Calculated properties

- CuAl2 (I4/mcm), randomly placed Al vacancies, 6.2 per 100 lattice sites, or 9% of the Al sites, atoms at rest, averaged over directions: LDA + Kubo-Greenwood on PBEsol geometries (remark: not checked against measurements) residual (zero-temperature) resistivity 25.0 μΩ cm, residual electrical resistivity normalized by defect concentration 4.0 μΩ cm per % of sites
- Mg and Ta co-doped wurtzite AlN (25% and 12.5% of cation sites, respectively), (0001) thin film under -3% biaxial strain, one quasirandom Al30Mg12Ta6N48 supercell, monodomain state: r2SCAN (remark: the same calculation in r2SCAN+rVV10 missed its lab check) d33,f along the film normal 3.77 pm/V
- gas-phase reaction cyclo[CH(SiH3)CHCHCHCH] → CpH + SiH2: transition-state theory on PBE0-D3(BJ) with Lindemann falloff (remark: the same calculation in ωB97M-V missed its lab check on main-group rates) log10 of the pressure-dependent rate constant in s⁻¹ at 300 °C and 100 Pa of N2 -10.6
- reaction Ru(acac)2(CO)* → Ru(acac)2* + CO* on Ru(10-15), acac: acetylacetonate: harmonic transition-state theory on r2SCAN+rVV10//rev-vdW-DF2 (remark: the same calculation in rev-vdW-DF2 missed its lab check on barriers) log₁₀ of the forward rate constant kf (s⁻¹) at 200 °C 12.6, log₁₀ of the forward rate constant kf (s⁻¹) at 300 °C 12.6, log₁₀ of the forward rate constant kf (s⁻¹) at 400 °C 12.6, log₁₀(k_−1/s⁻¹), reverse step, per site with θ = 1 for each reacting adsorbate, T = 300 °C 9.1
- amorphous In-Ga-Zn oxide (In:Ga:Zn = 1:1:4), Zn atom (bonded to 4 O at 1.90 to 2.01 Å), defect-free, quenched sample 4: LAK on r2SCAN geometries (remark: such values missed their lab check; a learned potential made the glass) C_Q (e²qQ/h) of ⁶⁷Zn -20.2 MHz
- reaction of adsorbed Al(N(CH3)2)3 with adsorbed IrCl(CO)3 to give adsorbed Al(N(CH3)2)3Cl and Ir(CO)3 on the Al/Ir-terminated (110) surface of IrAl: harmonic transition-state theory on rev-vdW-DF2 (remark: this method missed its lab check on barriers; a much lower path may exist) common logarithm of the rate constant of the forward reaction in s⁻¹ per site, at 200 °C and unit coverages -2.2, common logarithm of the rate constant of the forward reaction in s⁻¹ per site, at 300 °C and unit coverages 0.2, common logarithm of the rate constant of the forward reaction in s⁻¹ per site, at 400 °C and unit coverages 1.8, log₁₀(k_−1/s⁻¹), reverse step, per site with θ = 1 for each reacting adsorbate, T = 300 °C -2.4
- gas-phase ion-pair formation e⁻ + SiCl3(NHtBu) → SiCl2(NHtBu)⁺ + Cl⁻ + e⁻: B2GP-PLYP-D3(BJ)//ωB97X-D3(BJ) (remark: not checked against measurements) thermodynamic energy threshold E_thr at 0 K 7.76 eV
- neutral S atom interacting with a neutral Ca atom in vacuum, lowest state found, V(r)/(Z_1Z_2e²/4πε_0r): scalar-relativistic r2SCAN (remark: not checked against measurements) φ(r = 1 Å) 0.0174, φ(r = 1.1 Å) 0.0122, φ(r = 1.2 Å) 0.00871, φ(r = 1.3 Å) 0.00632, φ(r = 1.4 Å) 0.00446, φ(r = 1.5 Å) 0.00300
- first intermediate in the aqueous cleavage of the Si-N bond of Si(NH2)3-NH2 (a cluster model of silicon nitride) by acid hydrolysis with H3O⁺, 3 further explicit waters, etchant at 1 mol/L, associative path; at this point: adduct: ωB97M-V/SMD//B3LYP-D4 Wiberg bond index of the Si–N bond to the leaving group 0.46, IAO charge on the central Si atom 1.72 e, IAO-derived partial atomic charge on the N being displaced -0.76 e, WBI of the newly formed Si–O bond 0.38
- am-InGaZnO4, In atom (neighbours O at 2.05, 2.06, 2.15 and 2.26 Å; H at 1.87 Å; nearest metal Ga at 3.10 Å; 1.87 Å from the defect) at an O vacancy holding two H (charge +1; as two H on metals; the missing O was bonded to 2 In, 1 Ga and 1 Zn; nearest metals In at 2.1 Å, Zn at 2.2 Å, Ga at 2.3 Å, In at 2.7 Å and Zn at 3.1 Å): r2SCAN (remark: a learned potential made the glass; the structure isn't a minimum in HSE06; this method's Ga and In couplings were 30 to 70% too small in two measured radicals; the isotropic part lacks core polarization; this form is never the stable one in HSE06) ¹¹⁵In Fermi contact hyperfine coupling 79.7 MHz, ¹¹⁵In hyperfine coupling tensor principal component (smallest in magnitude) 73.4 MHz, second-strongest principal hyperfine coupling to the indium-115 nucleus 73.8 MHz, ¹¹⁵In hyperfine interaction along the principal axis of strongest coupling 91.9 MHz
- otherwise clean Si(001)-2×1, reaction SH* → S* + H* (decomposition of an adsorbed fragment; the group's H moves to a surface Si atom that is two bonds from its site, and its S atom bonds to a surface Si atom that is two bonds from its site) at the two atoms of one dimer (Si-SH and Si-H), 2.36 nm² cell: RPBE//r2SCAN+rVV10 (remark: not checked against measurements) ΔEr to the product at the lowest-energy site found -0.44 eV
- neutral Co atom interacting with a neutral W atom in vacuum, b = 0 trajectory on the lowest electronic state found, as a function of relative translational energy: scalar-relativistic PBE0 (remark: not checked against measurements) minimum internuclear distance at a collision energy of 300 eV 0.845 Å, minimum internuclear distance at a collision energy of 1000 eV 0.641 Å, minimum internuclear distance at a collision energy of 3000 eV 0.4668 Å
- vapor-phase conversion of RuCl4 and BH3 into RuHCl3 and BH2Cl by exchange of ligands: ωB97M-V//ωB97X-D3(BJ) (remark: not checked against measurements; a ground state's spin is unsure) reaction enthalpy ΔHr (298 K) -85.4 kJ mol⁻¹, ΔG of reaction at 100 °C and 1 bar -94.6 kJ mol⁻¹, ΔG of reaction at 200 °C and 1 bar -97.3 kJ mol⁻¹, ΔG of reaction at 300 °C and 1 bar -100.1 kJ mol⁻¹, ΔG of reaction at 400 °C and 1 bar -103.0 kJ mol⁻¹
- gas-phase dissociation GaEt2Cl → GaEt2 + Cl: r2SCAN-D4//ωB97X-D3(BJ) (remark: not checked against measurements) bond dissociation energy at 0 K 4.69 eV
- otherwise H-covered 4H-SiC(0001) with bilayer steps, reaction SiHCl3(g) → SiCl3* + H* (dissociative adsorption; SiCl3 goes to the Si atom and H to the C atom) at an atom of a step's edge and a top atom bonded to it (bare C and bare Si), 2.62 nm² cell: r2SCAN+rVV10 (remark: not checked against measurements) pre-reaction adsorption energy, negative when bound -0.63 eV, energy of reaction, from isolated reactants to product -2.89 eV
- α-cristobalite SiO2(101) with 4.9 single silanols per nm², C atom (in C7H12NZr; bonded to 3 H and N; one of 2 alike) of the adsorbed product of the step O-Zr(C5H5)(NMe2)2* → O-ZrH(C5H5)(NMe2)* + MeN=CH2 (earlier: ZrCp(NMe2)3 binds at O-H and loses NMe2 as HNMe2), coverage 0.61 per nm²: r2SCAN+rVV10 (remark: the product may have lower forms) minimum C–H bond length 1.09 Å, largest bond length d(C–H) 1.10 Å, internuclear distance of the carbon-nitrogen bond 1.46 Å, z − z(top heavy atom of the adsorbate-free surface) 2.1 Å
- (-111)-oriented monoclinic HfO2 after surface hydroxylation (2.3 × 10¹⁴ terminal and 2.3 × 10¹⁴ bridging OH groups/cm²), surface Hf atom (bonded to 6 O, and to I of the adsorbate; 1.6 Å below the adsorbate-free surface's top heavy atom) beside intact adsorbed EtI, adsorption density 0.76 nm⁻²: r2SCAN ΔSCF on r2SCAN+rVV10 geometries (remark: its lab check passed, but had no case like this; its calibration, in a metal, may not carry over; less sure for a transition metal in a compound) Hf 4f7/2 binding energy (referenced to the vacuum level of the adsorbate-free surface, calibrated to one measured line) 21.55 eV
- β-ZrF4(-111), reaction Zr* + 4 F* + HCOOH(g) → Zr vacancy + ZrF3(HCOO)(g) + HF(g) at a top Zr atom (originally bonded to 6 F), 1.80 nm² cell: rev-vdW-DF2//r2SCAN+rVV10 (remark: r2SCAN+rVV10 missed its lab check on which materials etch) total reaction energy per atom removed 2.31 eV
- gaseous BH2(NCO), name: (isocyanato)borane: ωB97X-D3(BJ) B partial atomic charge (Hirshfeld) 0.23 e, q_Hirshfeld per H atom -0.05 e, Hirshfeld charge on the isocyanato ligand -0.13 e
- free-standing (201) slab of antipolar orthorhombic (Pbca) ZrO2 with 7 cation layers, indexing cell: 10.1 × 5.3 × 5.1 Å, adsorbates: none: r2SCAN+rVV10 (remark: not checked against measurements) effective coordination number in cation layer 1 from the surface, averaged over both faces 4.8, effective coordination number in cation layer 2 from the surface, averaged over both faces 6.3, effective coordination number in cation layer 3 from the surface, averaged over both faces 6.7, effective coordination number in cation layer 4 from the surface, averaged over both faces 7.0
- the gas-phase reaction Zn(OEt)2 → Zn(OH)(OEt) + C2H4: r2SCAN-D4//PBE0-D3(BJ) (remark: not checked against measurements) ΔrH(298 K) 57.8 kJ mol⁻¹
- Al-doped ferroelectric HfO2 (Pca21, 6.25% cation substitution, 1.56% of O sites vacant for charge compensation) with dopants filling adjacent (001) cation planes one after another, mechanically free, Hf30Al2O63 cell, monodomain, long axis as 1, polarization as 3, sign of P taken from the fluorite reference: LDA (remark: not checked against measurements) stiffness tensor element c11 384 GPa, stiffness tensor element c22 401 GPa, stiffness tensor element c33 404 GPa, stiffness tensor element c23 136 GPa, stiffness tensor element c13 120 GPa, stiffness tensor element c12 150 GPa
- Cl2 adsorbed on bare C54-TiSi2(001), coverage 0.64 per nm², reacted: split into 2 × Cl (on Ti), 1 Cl-Cl bond opened: rev-vdW-DF2 (remark: the thin slab distorts; the surface is metastable, as it has a lower form) shortest Cl-Ti bond length between adsorbate and surface 2.26 Å
- the reaction MoCl4* + Al* → MoCl3* + AlCl* on Mo(111): optB88-vdW//rev-vdW-DF2 (remark: the same calculation in rev-vdW-DF2 missed its lab check; only an estimate, as no saddle converged) activation energy Ea (reference: reactants adsorbed separately) 0.65 eV
- cubic Ta (No. 229), substrate-free layer, 1.16 nm thick, parallel to the (100) plane, 7 ML, T = 300 K, I ∥ [011]: r2SCAN (remark: not checked against measurements) ballistic conductance per width G/W at -0.2 eV relative to the Fermi level 17.3 G₀/nm, ballistic conductance per width G/W at -0.1 eV relative to the Fermi level 16.4 G₀/nm, ballistic conductance per width G/W at +0.1 eV relative to the Fermi level 12.7 G₀/nm, ballistic conductance per width G/W at +0.2 eV relative to the Fermi level 11.9 G₀/nm
- an O vacancy near the interface of amorphous HfO2 on amorphous In3GaZn2O8, 0.5 Å into the amorphous In3GaZn2O8 from interface 1, at a site bonded to 1 Ga + 1 Hf + 1 Zn, Fermi level at the VBM of amorphous In3GaZn2O8, against O2 molecules: HSE06 (remark: one site in one model; a lower structure may be missing; not checked against measurements) E_f (q = +2) 0.13 eV
- Si42C10O64 model of amorphous silicon oxycarbide containing 9 at.% carbon and no hydrogen, reaction Si-O + NH3 → Si-NH2 + H-O of one molecule with one Si-O bond, breaking one 1.68 Å bond picked so that both TS and product lie low in energy, where the target Si bonds to 3 O and 1 C and the outgoing O has 2 bonds to Si meeting at 125°: r2SCAN+rVV10 (remark: this method missed its lab check on reaction energies; the glass is a bond-switching model) net reaction energy E_rxn (reference: molecule in vacuum and empty glass matrix, negative values favorable) -1.13 eV
- Al-substituted rutile TiO2 with interstitial hydrogen (8-f.u. supercell, 1 Al_Ti, 1 H_i), MoO2-clamped (101) epitaxial film, most stable arrangement identified, space group P1, ideal rutile axis convention, fixed-strain monodomain values at 0 K: PBEsol (remark: the same calculation in r2SCAN+rVV10 missed its lab check; for one orientation of the dopants; the cell is polar, so this may be a frozen ferroelectric's response; undoped rutile TiO2 comes out much too soft) lowest principal static dielectric constant 33.9, principal static dielectric constant ε2 (ε1 ≤ ε2 ≤ ε3) 72.5, static relative permittivity εr (maximum principal value) 117
- gas-phase dissociative ionization e⁻ + Mo(cod)(CO)4 → Mo(cod)(CO)3 + CO⁺ + 2 e⁻, cod: 1,5-cyclooctadiene: r2SCAN-D4//ωB97X-D3(BJ) (remark: not checked against measurements) thermodynamic energy threshold E_thr at 0 K 15.45 eV
- hexagonal TaN (No. 187), vacancy-mediated migration of Si, at a N lattice site with a paired N vacancy, rich limits bounded by the pure elements or by spontaneously forming vacancies, no competing compounds included: r2SCAN (remark: this method missed its lab check; may not be converged with the cell's size; diffusion in real samples may be far faster) activation energy of diffusion with equilibrium vacancies, Ta-rich 6.60 eV, activation energy of diffusion with equilibrium vacancies, N-rich 9.25 eV
- a-In–Ga–Zn–O with cation ratio In:Ga:Zn = 2:2:1, O atom (bonded to 3 Ga; 2.38 Å from the defect) at interstitial H (charge -1; as H on metal; nearest metals Ga at 1.7 Å, Zn at 1.8 Å, Zn at 2.7 Å, Ga at 3.0 Å and Ga at 3.1 Å): HSE06 on r2SCAN geometries (remark: such values missed their lab check; a learned potential made the glass; usually not the lowest form at this charge) ¹⁷O QCC (C_Q) 4.77 MHz
- orthorhombic YPdGa2 (No. 63), r²SCAN geometry, a < c < b setting: r2SCAN with spin–orbit coupling Fermi velocity averaged over the Fermi surface 6.23 ×10⁵ m/s